Computed values

We ran DFT (PBEsol) on the band of the Si-O stretch of OH bonded to Si (the higher in wavenumber of 2 such; one mode per cell) at the reacting site after the step Zn-O-H* + Hf(NMe2)4 → Zn-O-Hf(NMe2)3* + HNMe2 (earlier: ZnMe2 binds at O-H and loses Me as CH4, then H2O replaces the grafted group's Me with OH, releasing CH4) on α-cristobalite SiO2(101) with 4.9 single silanols per nm² (1.6 nm² cell) (remark: the product may have lower forms) and found that its average bond length for the stretching mode is 1.615 Å.

When the band of the antisymmetric B-Cl stretch of Cl bonded to B (one mode per cell) at the reacting site after the step BCl3(g) → BCl2* + Cl* (at two bonded surface atoms (bare Si and bare Si)) on otherwise H-covered Si(110) (1.3 nm² cell) is calculated with DFT (PBEsol) (remark: the product may have lower forms), the average bond length for the stretching mode is 1.746 Å.

We ran DFT (PBEsol) on the band of the antisymmetric N-C stretch of CH3 bonded to N (one mode per cell) at the reacting site after the step N-H* + SiMe3(NMe2) → N-SiMe2(NMe2)* + CH4 on β-Si$_3$N$_4$(0001) with 6.0 NH$_2$/nm² and 6.0 NH/nm² (1.5 nm² per periodic cell) (remark: the product may have lower forms) and found that its average bond length for the stretching mode is 1.447 Å.

When the band of the Ga-O stretch of OH bonded to Ga (mixed with the Al-C stretch of CH3 bonded to Al; the higher in wavenumber of 2 such; 2 modes per cell) at the reacting site after the step O-H* + O-AlMe2* → (O)2AlMe* + CH4 (earlier: AlMe3 monomer binds at O-H and loses Me as CH4) on a-InGaZnO$_4$ terminated by OH at an areal density of 6.9 nm⁻² (1.2 nm² per periodic cell) is calculated with rev-vdW-DF2 (remark: one small patch, and a learned potential made the glass; the product may have lower forms), the average bond length for the stretching mode is 1.796 Å.